Simulation summary

Q: What does LDA give for sulfur-site bromine (Br_S) (next to 3 V) in S₄VW (P-6m2, no. 187) (1 in 16)?
A: The electronic DOS in a window of about ±0.4 eV centered on the Fermi energy is 0.316 states/eV per atom.

Q: What does r²SCAN+rVV10 give for Nb4AsP3 (C2)?
A: The electronic DOS in a window of about ±0.4 eV centered on the Fermi energy is 0.230 states/eV per atom.

Task: estimate the PBEsol result for copper-site cadmium (Cd_Cu) in CuInSTe (R3m, no. 160) (1 in 7).
Answer: electronic DOS in a window of about ±0.4 eV centered on the Fermi energy 0.288 states/eV per atom

Q: What does PBEsol give for Al₂AsGa₂NP₂ (Pm, no. 6) (remark: doubtful)?
A: The electronic DOS in a window of about ±0.4 eV centered on the Fermi energy is 0.086 states/eV per atom.

Task: estimate the WC result for Si₄TiV (P2₁/m, no. 11).
Answer: electronic DOS in a window of about ±0.4 eV centered on the Fermi energy 0.503 states/eV per atom

Q: What does PBE give for AlCu (P4/mmm, no. 123) (under +1.5% of biaxial strain in the (001) plane)?
A: The electronic DOS in a window of about ±0.4 eV centered on the Fermi energy is 0.310 states/eV per atom.

Q: What does r²SCAN+rVV10 give for Pd₂Pt (P-3m1, no. 164) (remark: doubtful)?
A: The electronic DOS in a window of about ±0.4 eV centered on the Fermi energy is 1.523 states/eV per atom.

Q: What does r2SCAN give for CrMoN₂ (P3m1, no. 156) (remark: doubtful)?
A: The electronic DOS in a window of about ±0.4 eV centered on the Fermi energy is 0.552 states/eV per atom.

Measurements on Ag (Fm-3m) find a plasma energy of 9 eV.
Q: What does PBE give for Ag (Cmcm)?
A: The electronic DOS in a window of about ±0.4 eV centered on the Fermi energy is 0.276 states/eV per atom, the orientationally averaged unscreened plasma frequency is 8.918 eV and the direction-averaged resistivity scaling figure of merit (ρ0λ) is 8.605 10⁻¹⁶ Ω m².

Q: What does LDA give for beta-Ti3Au (Pm-3n)?
A: The electronic DOS in a window of about ±0.4 eV centered on the Fermi energy is 1.044 states/eV per atom.

Task: estimate the PBEsol result for tin-site indium (In_Sn) in AgCu₂Sn (Pmn2₁, no. 31) (1 in 8).
Answer: electronic DOS in a window of about ±0.4 eV centered on the Fermi energy 0.271 states/eV per atom

Task: estimate the rev-vdW-DF2 result for iron-site silver (Ag_Fe) in FeI₂ (P-3m1, no. 164) (25% Ag).
Answer: electronic DOS in a window of about ±0.4 eV centered on the Fermi energy 1.042 states/eV per atom, near-EF spin polarization -55.60 %, cell spin magnetic moment 12.85 μ_B and largest local magnetic moment (spin contribution) 3.436 μ_B